Calculated properties

monoclinic hafnia, Sn_Hf-S_O associate, charge -1, spin 1/2, on the O site with 3 Hf at a mean 2.08 Å, about C1 symmetry, nucleus: Hf with 7 O at 2.06 to 2.20 Å, 3.88 Å from the atom with the most spin / PBEsol on HSE06 geometries (remark: this charge is never the stable one; the isotropic part lacks core polarization) / ¹⁷⁷Hf isotropic hyperfine parameter a_iso: 12.8 MHz / ¹⁷⁷Hf anisotropic hyperfine parameter b (A∥ = a + 2b): 1.04 MHz